Within r2SCAN meta-GGA, Nb5B6 (Cmmm) (with the a axis shorter than b) (remark: not checked against measurements) is found to have a Nb s-orbital share of the PDOS at E$_{F}$ of 1 %, a Nb-p fraction of the projected DOS at the Fermi energy of 1 %, a PDOS_Nb-d(E$_{F}$)/ΣPDOS(E$_{F}$) of 85 %, a B s-orbital share of the PDOS at E$_{F}$ of 1 % and a B-p fraction of the projected DOS at the Fermi energy of 13 %.